Calculated properties

[DFT (PBEsol)] Cd2HgSe3 in Cc, +1.5% biaxial strain in the (001) plane, other dimensions held: computed band gap = 0.00 eV
[N12-SX] NbMoSeTe3 in No. 156, +3% biaxial strain in the (0001) plane: computed band gap = 0.00 eV
[HSE06 hybrid DFT] HfV5W2 in No. 139: computed band gap = 0.00 eV
[HSE06 hybrid DFT] SrGa3Al in I4mm: computed band gap = 0.00 eV
[r2SCAN meta-GGA] indium(I) sulfide in No. 12: computed band gap = 0.00 eV
[optB86b-vdW] AlB2PAs2 in No. 44, -2% uniaxial strain along [010]: computed band gap = 0.64 eV
[HSE06 hybrid DFT] Ba2AlAsO6 in Fm-3m: computed band gap = 2.21 eV
[DFT-LDA] LaLuNi6Cu4 in P6/mmm: computed band gap = 0.00 eV
[HISS] NbCoMo4 in No. 35: computed band gap = 0.00 eV
[HSEsol] YZn2 in No. 74: computed band gap = 0.00 eV
[MS1] ZnNbF6 in No. 149: computed band gap = 0.00 eV
[DFT (PBEsol)] K2Mg2SbP in P4mm, 1 + 1 superlattice: computed band gap = 1.14 eV
[r2SCAN meta-GGA] NaAg2ScCl6 in No. 148, -1% uniaxial strain along [1-100]: computed band gap = 3.29 eV
[WC] LuBiO3 in No. 148: computed band gap = 2.52 eV
[QSGW] LiRuF6 in No. 149: computed band gap = 6.70 eV
[PBEsol0] Rb2TlSbO4 in No. 44, on the lattice of Rb2TlPO4: computed band gap = 4.68 eV
[HISS+SOC] Sc2BiSbO8 in No. 71: computed band gap = 3.48 eV
[DFT (PBEsol)] NaLi2Sb in No. 225: computed band gap = 0.67 eV
[HSE06 hybrid DFT] TaVWRu in No. 99, -4.5% uniaxial strain along [110]: computed band gap = 0.00 eV
[rSCAN] InGaSe2Te in No. 8, -2.25% biaxial strain in the (001) plane: computed band gap = 0.00 eV
[HSE06 hybrid DFT] AlVGe in No. 129: computed band gap = 0.00 eV
[HSE12s] ZrNbV4 in No. 216: computed band gap = 0.00 eV
[DD-RSH-CAM] ScGaN2 in No. 12: computed band gap = 2.66 eV
[HSE06 hybrid DFT] Sc4In2AsTe in No. 65: computed band gap = 0.00 eV